DFT results

[r2SCAN] orthorhombic InLaO3 (space group Pnma, No. 62): modulus of rigidity (G) = 63 GPa, E = 167 GPa
[r2SCAN's bands fitted to HSE06's (with spin-orbit coupling)] orthorhombic ordered Mg0.5Cd0.5Sb2 (space group F222, No. 22), temperature: 300, bands: hse06, carriers: holes, doping: 19: SOC-included HSE06 gap of the input bands = 0.94 eV
[HSE06] trigonal NbTeI (space group P31m, No. 157): calculated minimum vertical gap between the valence and conduction bands = 0.82 eV
[r2SCAN0] CsPr2LuI2O12 (space group P-3): heat of formation = -1.96 eV atom⁻¹
[r2SCAN] Zr4N3 (space group P4/mmm), (101) surface: γ_surf = 1.99 J/m^2
[HSE06] cubic Tl2GaTiAs3O12 (space group P2_13, No. 198): calculated band gap E_g = 4.11 eV
[r2SCAN] hexagonal Na3BO3 (space group P6_3/m, No. 176): calculated band gap E_g = 3.30 eV
[HSE06] Lu4SnGe2O12 (space group C2/m): heat of formation = -2.78 eV atom⁻¹